According to PET-MAD-S 1.6 (machine-learned potential), a neutral Si vacancy (next to 1 C) in CSi3 in P3m1 (36-atom cell, Si-rich) has a ΔEf of -0.51 eV.

According to DFT-LDA, a neutral C-on-Si antisite in 2H-SiC in P63mc (36-atom cell, Si-rich) (remark: doubtful: it includes the strain energy of another functional's geometry) has a ΔEf of 4.36 eV.